Computed values

scalar-relativistic Hartree-Fock run on pair of neutral F and V atoms in vacuum, head-on approach along the lowest potential curve found, at the stated c.m. energy (remark: not checked against measurements) finished: distance of closest approach (at 1000 eV) = 0.3839 Å, distance of closest approach (at 3000 eV) = 0.2369 Å
scalar-relativistic CCSD(T) run on pair of neutral Li and Ga atoms in vacuum, head-on approach along the lowest potential curve found, at the stated c.m. energy (remark: not checked against measurements) finished: distance of closest approach (at 1 eV) = 1.781 Å, distance of closest approach (at 3 eV) = 1.525 Å, distance of closest approach (at 10 eV) = 1.190 Å, distance of closest approach (at 30 eV) = 0.900 Å, distance of closest approach (at 100 eV) = 0.646 Å, distance of closest approach (at 300 eV) = 0.4411 Å
scalar-relativistic r2SCAN run on an isolated pair of neutral Sb and Ir atoms, lowest electronic state found, head-on collision, by centre-of-mass energy (remark: not checked against measurements) finished: distance of closest approach (at 1000 eV) = 0.757 Å, distance of closest approach (at 3000 eV) = 0.558 Å
scalar-relativistic LDA run on pair of neutral Cd and Ba atoms in vacuum, head-on approach along the lowest potential curve found, at the stated c.m. energy (remark: not checked against measurements) finished: distance of closest approach (at 1 eV) = 2.610 Å, distance of closest approach (at 3 eV) = 2.272 Å, distance of closest approach (at 10 eV) = 1.889 Å, distance of closest approach (at 30 eV) = 1.569 Å, distance of closest approach (at 100 eV) = 1.248 Å, distance of closest approach (at 300 eV) = 0.992 Å
scalar-relativistic PBE0 run on an isolated pair of neutral Fe and Ga atoms, lowest electronic state found, head-on collision, by centre-of-mass energy (remark: not checked against measurements) finished: distance of closest approach (at 1 eV) = 1.835 Å, distance of closest approach (at 3 eV) = 1.703 Å, distance of closest approach (at 10 eV) = 1.480 Å, distance of closest approach (at 30 eV) = 1.246 Å, distance of closest approach (at 100 eV) = 0.986 Å, distance of closest approach (at 300 eV) = 0.759 Å
scalar-relativistic r2SCAN run on an isolated pair of neutral K and Xe atoms, lowest electronic state found, head-on collision, by centre-of-mass energy (remark: not checked against measurements) finished: distance of closest approach (at 1000 eV) = 0.606 Å, distance of closest approach (at 3000 eV) = 0.4129 Å
scalar-relativistic PBE0 run on pair of neutral Ag and Tl atoms in vacuum, head-on approach along the lowest potential curve found, at the stated c.m. energy (remark: not checked against measurements) finished: distance of closest approach (at 300 eV) = 1.015 Å, distance of closest approach (at 1000 eV) = 0.759 Å, distance of closest approach (at 3000 eV) = 0.558 Å
scalar-relativistic r2SCAN run on an isolated pair of neutral Mg and P atoms, lowest electronic state found, head-on collision, by centre-of-mass energy (remark: not checked against measurements) finished: distance of closest approach (at 1 eV) = 1.869 Å, distance of closest approach (at 3 eV) = 1.721 Å, distance of closest approach (at 10 eV) = 1.460 Å, distance of closest approach (at 30 eV) = 1.132 Å, distance of closest approach (at 100 eV) = 0.816 Å, distance of closest approach (at 300 eV) = 0.597 Å
scalar-relativistic r2SCAN run on pair of neutral Br and Y atoms in vacuum, head-on approach along the lowest potential curve found, at the stated c.m. energy (remark: not checked against measurements) finished: distance of closest approach (at 1000 eV) = 0.626 Å, distance of closest approach (at 3000 eV) = 0.4456 Å
scalar-relativistic r2SCAN run on pair of neutral F and I atoms in vacuum, head-on approach along the lowest potential curve found, at the stated c.m. energy (remark: not checked against measurements) finished: distance of closest approach (at 1000 eV) = 0.4889 Å, distance of closest approach (at 3000 eV) = 0.3216 Å
scalar-relativistic Hartree-Fock run on an isolated pair of neutral C and Zr atoms, lowest electronic state found, head-on collision, by centre-of-mass energy (remark: not checked against measurements) finished: distance of closest approach (at 1000 eV) = 0.3979 Å, distance of closest approach (at 3000 eV) = 0.2519 Å
scalar-relativistic Hartree-Fock run on pair of neutral Mg and Te atoms in vacuum, head-on approach along the lowest potential curve found, at the stated c.m. energy (remark: not checked against measurements) finished: distance of closest approach (at 1000 eV) = 0.532 Å
scalar-relativistic LDA run on pair of neutral C and Ca atoms in vacuum, head-on approach along the lowest potential curve found, at the stated c.m. energy (remark: not checked against measurements) finished: distance of closest approach (at 1000 eV) = 0.3201 Å, distance of closest approach (at 3000 eV) = 0.1919 Å
scalar-relativistic MP2 run on pair of neutral O and Sb atoms in vacuum, head-on approach along the lowest potential curve found, at the stated c.m. energy (remark: not checked against measurements) finished: distance of closest approach (at 1000 eV) = 0.4705 Å, distance of closest approach (at 3000 eV) = 0.3035 Å
scalar-relativistic CCSD(T) run on pair of neutral Cr and Sn atoms in vacuum, head-on approach along the lowest potential curve found, at the stated c.m. energy (remark: not checked against measurements) finished: distance of closest approach (at 1 eV) = 2.029 Å, distance of closest approach (at 3 eV) = 1.882 Å, distance of closest approach (at 10 eV) = 1.650 Å, distance of closest approach (at 30 eV) = 1.404 Å, distance of closest approach (at 100 eV) = 1.116 Å, distance of closest approach (at 300 eV) = 0.848 Å
scalar-relativistic ωB97M-V run on pair of neutral He and Tc atoms in vacuum, head-on approach along the lowest potential curve found, at the stated c.m. energy (remark: not checked against measurements) finished: distance of closest approach (at 1 eV) = 1.842 Å, distance of closest approach (at 3 eV) = 1.394 Å, distance of closest approach (at 10 eV) = 1.114 Å, distance of closest approach (at 30 eV) = 0.877 Å, distance of closest approach (at 100 eV) = 0.630 Å, distance of closest approach (at 300 eV) = 0.4421 Å
scalar-relativistic CCSD(T) run on pair of neutral Ru and Cd atoms in vacuum, head-on approach along the lowest potential curve found, at the stated c.m. energy (remark: not checked against measurements) finished: distance of closest approach (at 1000 eV) = 0.700 Å, distance of closest approach (at 3000 eV) = 0.502 Å
scalar-relativistic MP2 run on an isolated pair of neutral Be and Zn atoms, lowest electronic state found, head-on collision, by centre-of-mass energy (remark: not checked against measurements) finished: distance of closest approach (at 3000 eV) = 0.1814 Å
scalar-relativistic PBE0 run on an isolated pair of neutral Cl and Ni atoms, lowest electronic state found, head-on collision, by centre-of-mass energy (remark: not checked against measurements) finished: distance of closest approach (at 1000 eV) = 0.4839 Å, distance of closest approach (at 3000 eV) = 0.3244 Å
scalar-relativistic ωB97M-V run on pair of neutral Co and Pb atoms in vacuum, head-on approach along the lowest potential curve found, at the stated c.m. energy (remark: not checked against measurements; lacks spin-orbit coupling, which matters here) finished: distance of closest approach (at 1 eV) = 1.978 Å, distance of closest approach (at 3 eV) = 1.861 Å, distance of closest approach (at 10 eV) = 1.662 Å, distance of closest approach (at 30 eV) = 1.425 Å, distance of closest approach (at 100 eV) = 1.147 Å
scalar-relativistic Hartree-Fock run on an isolated pair of neutral Ar and As atoms, lowest electronic state found, head-on collision, by centre-of-mass energy (remark: not checked against measurements) finished: distance of closest approach (at 1000 eV) = 0.524 Å, distance of closest approach (at 3000 eV) = 0.3495 Å
scalar-relativistic r2SCAN run on pair of neutral Mg and Ca atoms in vacuum, head-on approach along the lowest potential curve found, at the stated c.m. energy (remark: not checked against measurements) finished: distance of closest approach (at 1 eV) = 2.551 Å, distance of closest approach (at 3 eV) = 2.101 Å, distance of closest approach (at 10 eV) = 1.579 Å, distance of closest approach (at 30 eV) = 1.246 Å, distance of closest approach (at 100 eV) = 0.910 Å, distance of closest approach (at 300 eV) = 0.628 Å
scalar-relativistic MP2 run on homonuclear pair of neutral potassium atoms in isolation, head-on approach along the lowest potential curve found, at the stated c.m. energy (remark: not checked against measurements) finished: distance of closest approach (at 1 eV) = 2.437 Å, distance of closest approach (at 3 eV) = 2.085 Å, distance of closest approach (at 10 eV) = 1.714 Å, distance of closest approach (at 30 eV) = 1.371 Å, distance of closest approach (at 100 eV) = 0.992 Å, distance of closest approach (at 300 eV) = 0.728 Å
scalar-relativistic LDA run on pair of neutral Na and P atoms in vacuum, head-on approach along the lowest potential curve found, at the stated c.m. energy (remark: not checked against measurements) finished: distance of closest approach (at 1 eV) = 1.865 Å, distance of closest approach (at 3 eV) = 1.702 Å, distance of closest approach (at 10 eV) = 1.373 Å, distance of closest approach (at 30 eV) = 1.063 Å, distance of closest approach (at 100 eV) = 0.789 Å, distance of closest approach (at 300 eV) = 0.584 Å
scalar-relativistic PBE0 run on an isolated pair of neutral Kr and Sr atoms, lowest electronic state found, head-on collision, by centre-of-mass energy (remark: not checked against measurements) finished: distance of closest approach (at 1000 eV) = 0.629 Å, distance of closest approach (at 3000 eV) = 0.4466 Å
scalar-relativistic ωB97M-V run on pair of neutral Cd and I atoms in vacuum, head-on approach along the lowest potential curve found, at the stated c.m. energy (remark: not checked against measurements) finished: distance of closest approach (at 1 eV) = 2.134 Å, distance of closest approach (at 3 eV) = 2.009 Å, distance of closest approach (at 10 eV) = 1.788 Å, distance of closest approach (at 30 eV) = 1.533 Å, distance of closest approach (at 100 eV) = 1.244 Å, distance of closest approach (at 300 eV) = 0.996 Å
scalar-relativistic PBE0 run on pair of neutral F and Cs atoms in vacuum, head-on approach along the lowest potential curve found, at the stated c.m. energy (remark: not checked against measurements) finished: distance of closest approach (at 1000 eV) = 0.4927 Å, distance of closest approach (at 3000 eV) = 0.3252 Å
scalar-relativistic r2SCAN run on an isolated pair of neutral K and Kr atoms, lowest electronic state found, head-on collision, by centre-of-mass energy (remark: not checked against measurements) finished: distance of closest approach (at 1000 eV) = 0.542 Å, distance of closest approach (at 3000 eV) = 0.3693 Å
scalar-relativistic PBE0 run on pair of neutral Ga and Pd atoms in vacuum, head-on approach along the lowest potential curve found, at the stated c.m. energy (remark: not checked against measurements) finished: distance of closest approach (at 1000 eV) = 0.621 Å, distance of closest approach (at 3000 eV) = 0.4497 Å
scalar-relativistic Hartree-Fock run on pair of neutral Fe and Ta atoms in vacuum, head-on approach along the lowest potential curve found, at the stated c.m. energy (remark: not checked against measurements; lacks spin-orbit coupling, which matters here) finished: distance of closest approach (at 10 eV) = 1.602 Å, distance of closest approach (at 30 eV) = 1.307 Å, distance of closest approach (at 100 eV) = 1.048 Å
scalar-relativistic PBE0 run on pair of neutral B and Ag atoms in vacuum, head-on approach along the lowest potential curve found, at the stated c.m. energy (remark: not checked against measurements) finished: distance of closest approach (at 1000 eV) = 0.388 Å, distance of closest approach (at 3000 eV) = 0.247 Å
scalar-relativistic LDA run on pair of neutral Sc and Ti atoms in vacuum, head-on approach along the lowest potential curve found, at the stated c.m. energy (remark: not checked against measurements) finished: distance of closest approach (at 1 eV) = 1.546 Å, distance of closest approach (at 3 eV) = 1.483 Å, distance of closest approach (at 10 eV) = 1.350 Å, distance of closest approach (at 30 eV) = 1.165 Å, distance of closest approach (at 100 eV) = 0.915 Å, distance of closest approach (at 300 eV) = 0.700 Å